DFT results

In2GaAlO6 (Cm), +2% biaxial strain in the (001) plane by GGA-PBE → average volume per atom 12.6 A^3/atom
cubic Cs3Sb (Fm-3m), at 1.5 GPa by GGA-PBEsol → average volume per atom 41.9 A^3/atom